Simulation summary

Within r2SCAN+rVV10, a single argon atom on a perfect, unsupported monolayer of hexagonal BN (remark: r2SCAN+rVV10 missed its lab check on the few such cases measured) is found to have an E(physisorbed system) − E(clean surface) − E(free adsorbate) of -0.096 eV. Within detailed balance with unit sticking on optB88-vdW//rev-vdW-DF2, cyclo[CH(CH3)CH2CH2CH2CH2] adsorbed on Hf/N-terminated HfN(100) (remark: the same calculation in rev-vdW-DF2 missed its lab check on binding energies; the program warned about an electronic state) is found to have a log10 k_des (s⁻¹) at 200 °C of 9.1, a log10 k_des (s⁻¹) at 300 °C of 10.3 and a log10 k_des (s⁻¹) at 400 °C of 11.1. Within r2SCAN+rVV10//rev-vdW-DF2, solid Ga(PMe3)Cl3 (molecular crystal, space group P21/m, 2 formula units per primitive cell, hypothetical packing copied from the Al analogue) (remark: the same calculation in rev-vdW-DF2 missed its lab check on differences between like compounds; melting and decomposition are ignored) is found to have a base-10 logarithm of the vapor pressure in Pa at 25 °C of -4.8, a base-10 logarithm of the vapor pressure in Pa at 125 °C of 0.3, a base-10 logarithm of the vapor pressure in Pa at 175 °C of 2.0, a base-10 logarithm of the vapor pressure in Pa at 225 °C of 3.4 and a sublimation temperature T_sub at a vapour pressure of 1 mmHg of 451 K. Within r2SCAN, an O atom (bonded to 1 In, 1 Ga and 1 Zn; 3.89 Å from the defect) at an O vacancy (charge +2; the missing O was bonded to 2 In, 1 Ga and 1 Zn; nearest metals In at 2.1 Å, Ga at 2.2 Å, Zn at 2.5 Å, Zn at 3.6 Å and In at 3.6 Å) in amorphous phase of In-Ga-Zn-O with 1:3:2 cation stoichiometry (remark: such values missed their lab check; a learned potential made the glass) is found to have a ¹⁷O quadrupolar coupling constant C_Q of 5.15 MHz and a ηQ of 0.41. Within PBE0-D3(BJ), the gas-phase reaction RhCl3 + NH3 → RhCl2(NH2) + HCl (remark: not checked against measurements; a ground state's spin is unsure) is found to have a heat of reaction at 298 K (ΔH, negative if exothermic) of 1.6 kJ/mol and a ΔS_rxn at 298 K and 1 bar of -7 J/(mol K). a free-standing (001) film of 6 cation layers cut from polar orthorhombic (Pca21) ZrO2 (polar axis c, 1×2 cell, with 2 × (OH⁻ added on the positive face and H⁺ added on the negative face), doped with 2 Al for Zr and 1 O vacancy per 53 Å² cell, dopants in the outermost cation layer at the polarization's negative face) was studied in r2SCAN+rVV10 (remark: this method missed its lab check; includes a lasting rearrangement of the host; the doped film is only metastable with the dopants in the middle), where its solute segregation energy E_segr from the film's mid-thickness (negative for favourable segregation) equals -0.989 eV per Al. the gas-phase reaction HfCpCl3 + HOSiH2OSiH2OH → Hf(OSiH2OSiH2OH)Cl3 + CpH (second reactant: a molecular model of a pair of neighbouring silanols; surface modeled: silica) was studied in ωB97M-V//ωB97X-D3(BJ) (remark: not checked against measurements; the new group bends back onto the metal, which a surface may not allow), where its heat of reaction ΔH at 298 K equals -36.6 kJ/mol, its Gibbs free energy change for the reaction at 100 °C and 1 bar equals -28.9 kJ/mol, its Gibbs free energy change for the reaction at 200 °C and 1 bar equals -26.8 kJ/mol, its Gibbs free energy change for the reaction at 300 °C and 1 bar equals -24.6 kJ/mol and its Gibbs free energy change for the reaction at 400 °C and 1 bar equals -22.5 kJ/mol. the gas-phase reaction ZrEt4 + H2O → ZrEt3(OH) + C2H6 was studied in PBE0-D3(BJ), where its modulus of the imaginary harmonic frequency of the transition structure equals 849 cm^-1, its RTS(O-H) for bond breaking equals 1.132 angstrom, its RTS(Zr-C) for bond breaking equals 2.416 angstrom, its forming C-H bond length in the transition state equals 1.524 angstrom and its forming Zr-O bond length in the transition state equals 2.218 angstrom. The etch step (*Ge)(*Si)SiCl2 + HCl(g) → (*Ge)SiCl3 + *SiH (HCl breaking the Si-Si back bond; once the site has reacted with 1 Cl2) on Cl-terminated Si₀.₅Ge₀.₅(100)-(2×1) surface with one Cl per dimer atom (1.22 nm² cell) was studied in r2SCAN+rVV10 (remark: this method missed its lab check on barriers; includes the strain of a crowded layer; one random arrangement of the alloy), where its barrier height measured from the adsorbed state equals 1.62 eV, its energy of the TS referenced to the separated reactants equals 1.45 eV, its barrier height for the reverse reaction equals 2.58 eV and its highest overall barrier between any state and a later state on the energy profile equals 1.62 eV. Interstitial O in Al6Re (space group Cmcm) was studied in r2SCAN, where its ΔV_rel, 224-site supercell equals 6.2 Å^3 and its separation between the defect atom and its nearest Al neighbour equals 1.87 angstrom. The point defect Tc_Si in beta-Si₃N₄ (charge -1, atom: N with 2 Si at 1.68 to 1.69 Å and 1 Tc at 1.88 Å, 1.9 Å from the defect) was studied in PBEsol ΔSCF on r2SCAN geometries (remark: such values missed their lab check), where its N 1s BE shift referenced to the same crystallographic site in the pristine host equals -0.94 eV and its ΔEB(N 1s) relative to the perfect-crystal N site average equals -1.23 eV. substitutional Sc at a site 2.1 Å below the Mo(110) surface was studied in RPBE on rescaled rev-vdW-DF2 geometries (remark: the same calculation in rev-vdW-DF2 missed its lab check on pure metals), where its Sc_Mo defect formation energy with chemical potentials from solid Sc and solid Mo equals 0.02 eV and its seg. energy (ref. like site at depth 4.4 Å, negative favors this site) equals 0.11 eV.